Within HSE, AlB3N4 (P-6m2) is found to have a calculated Eg^dir of 3.840 eV.
As measured, HfTiO4 (Pbcn) has a density of 7.21 g/cm³. Within GGA-PBEsol, HfTiO4 (hafnium titanium oxide) (P-4m2) is found to have an a-axis length of 3.467 Å, a unit-cell edge length c of 5.112 Å, a density ρ of 7.846 g/cm³, a ⟨dNN⟩ of 1.977 Å and a shortest Ti nearest-neighbor distance of 1.953 Å.
Within GGA-PBE, Ti2VTa2C5 (titanium vanadium tantalum carbide) (R-3m) ((0001) in-plane biaxial strain of +3%) is found to have an a-axis length of 3.184 Å, a unit-cell edge length c of 36.95 Å, a density ρ of 8.731 g/cm³, a ⟨dNN⟩ of 2.201 Å, a min. C–1NN distance of 2.165 Å and a maximum distance from C to its first-shell neighbors of 2.251 Å.
TiZrGe2Si2 (P2) ((001) in-plane biaxial strain of -0.5%) was studied in MACE-MPA-0 (machine-learned potential), where its total energy per atom referenced to zero strain equals 0.631 meV per atom and its average of the two in-plane principal stresses (tension taken as positive) equals -1.267 GPa.
Cu3In2AlO6 (copper indium aluminum oxide) (C2/m) was studied in GGA-PBE (remark: doubtful), where its direction-averaged hole mass mh (harmonic mean) equals 3.590 m0.
Within r²SCAN, RuNiAl2 intermetallic (Cmmm) (+3% [100] uniaxial strain, lateral dimensions fixed) is found to have a density of states N(E) averaged over approximately EF ± 0.2 eV of 0.228 states/eV per atom.
Ba2PbSn3O9 (P4/mmm) (+3% uniaxial strain along [100]) was studied in GGA-PBE, where its CBM effective mass equals 0.18 m0.
Zr2Ti2CoPt intermetallic (C2/m) was studied in PET-OMat-S (machine-learned potential) (remark: without LO-TO splitting), where its maximum zone-center phonon frequency (no LO-TO splitting) equals 337 cm⁻¹.
B2NP (P-6m2) was studied in LDA, where its CBM effective mass equals 0.09 m0.
AlGaPSb (P3m1) was studied in PET-OMat-S (machine-learned potential), where its lowest Γ-point phonon frequency excluding acoustic modes (imaginary reported as negative) equals 35.76 cm⁻¹.
ScCd3C (Pm-3m) was studied in GGA-PBE, where its volume per atom equals 20 Å³/atom.
Within LDA, Ge2C3 (R3m) is found to have an E_form of 0.8 eV/atom.
Ga3Al2Sb5 (R3m) was studied in PET-MAD-S 1.6 (machine-learned potential), where its volume per atom equals 29 Å³/atom.
Ru2Co5Ni intermetallic (P4/mmm) was studied in r²SCAN, where its net magnetization equals 1.3 Bohr magnetons per atom.
RuSbS (P2_1/c) (+1.5% [010] uniaxial strain, lateral dimensions fixed) was studied in GLLB-SC, where its CBM effective mass equals 1.69 m0.
V2Zn9Al3 intermetallic (P-3m1) was studied in GGA-PBE, where its a-axis length equals 5.477 Å and its unit-cell edge length c equals 8.665 Å.
AuScO2 (gold scandium oxide) (P6_3/mmc) ((0001) in-plane biaxial strain of +1.5%) was studied in GGA-PBEsol, where its calculated Eg^dir equals 1.987 eV.
Within MACE-MPA-0 (machine-learned potential), CoMn (Pm-3m) is found to have a volume per atom of 12 Å³/atom.
Within HSE06@PBE, YAlS3 (yttrium aluminum sulfide) (Imma) is found to have a calculated Eg^dir of 2.192 eV.
KRbSeBr6 (I-4m2) was studied in MACE-MPA-0 (machine-learned potential), where its volume per atom equals 35 Å³/atom.
NaCa2LaTi4O12 (P-42m) was studied in r²SCAN (remark: doubtful: it includes the strain energy of another functional's geometry), where its E_form equals -3.4 eV/atom.
Fe2PtNi intermetallic (Cmmm) ((010) in-plane biaxial strain of -1%) was studied in EAM (force field), where its total energy per atom referenced to zero strain equals 0.869 meV per atom and its average of the two in-plane principal stresses (tension taken as positive) equals -1.229 GPa.
Within GGA-PBEsol, PdAuBi8 intermetallic (C222) (in the PdAuSn8 lattice) is found to have a density of states N(E) averaged over approximately EF ± 0.2 eV of 0.524 states/eV per atom.
Within GGA-PBE, calcite-type NaNO3 (ε_[11-20] = +0.5%, uniaxial) is found to have a CBM effective mass of 2.40 m0.